Calculated properties

## La2NiTiO6 [P21/c], (010) surface, 5.5 Å film
optPBE-vdW results
ionization energy: 4.6 eV

## Ca₂Rh₃Al [No. 166], In_Al, 1 in every 4 substituted
PBEsol results
substitution energy: 0.8 eV

## HfMoPt₄Si₆ [No. 6], Ge_Si (next to 2 Hf, 2 Mo and 2 Pt), 1 in every 12 substituted
r²SCAN+D3(BJ) results
density of states within about 0.4 eV of the Fermi level: 0.266 states/eV per atom

## Sr₆AgCu [No. 163]
r²SCAN results
lattice constant a: 7.646 Å
lattice constant c: 14.55 Å

## Al5P3As2 [Cm], (010) surface, 3.9 Å film
HSE06 results
mean distance to the nearest neighbour: 2.312 Å
distance between the film's outermost nuclei: 2.654 Å
shortest distance between two atoms: 2.284 Å

## MnFe₃Co₂ [No. 65], (010) surface plane, 11.9 Å slab
vdW-DF-cx results
density of states within about 0.2 eV of the Fermi level: 0.973 states/eV per atom
spin polarisation near the Fermi level: 16.65 %
largest spin moment on one atom: 2.795 μB

## Pd4Au3 [Immm], (010) surface, 7.9 Å film
r²SCAN results
work function: 5.2 eV

## Rb₄Cu₃AuO₈ [No. 8]
OFR2 results
remark: doubtful: it includes the strain energy of another functional's geometry
energy of mixing from RbCuO2 and RbAuO2 in the Cmcm structure: 5.065 meV/atom